Simulation summary

Si2H6* + Br* → SiH3SiH2* + HBr* on Si-terminated NbSi2(10-12) with a Br precoverage of 6.5 per nm², cell cross-section 1.53 nm^2 by RPBE//rev-vdW-DF2 (remark: not checked against measurements; the surface itself rearranges; an adsorbed state may be short-lived; the layer rearranges into a higher form than its reference, and a lower one may exist) → reaction energy E_rxn, non-interacting separate adsorbates 0.40 eV
otherwise H-covered Si(001)-2×1, reaction F* + H* → HF(g) (recombinative desorption) at facing atoms of two dimer rows (Si-F and Ge-H), 2.36 nm² cell by HSE06-D3(BJ)//r2SCAN+rVV10 (remark: not checked against measurements; a state with two lone dangling bonds may have a lower, spin-polarized form) → energy of the separated products relative to the initial state 2.94 eV, surface reaction energy before desorption of the gaseous product 2.80 eV, gaseous product desorption energy 0.14 eV
the reaction CH3Br* → CH3* + Br* on Mo/Si-terminated tetragonal MoSi2(110) by rev-vdW-DF2 (remark: not checked against measurements) → reaction energy E_rxn, non-interacting separate adsorbates -1.13 eV
reaction Si2H6* + Cl* → SiH3SiH2* + HCl* on Si-terminated MnP-type RhSi(011) (axes b < a < c) precovered with 8.8 Cl per nm², cell cross-section 1.58 nm^2 by rev-vdW-DF2 (remark: not checked against measurements; an adsorbed state may be short-lived) → reaction energy E_rxn, non-interacting separate adsorbates -0.38 eV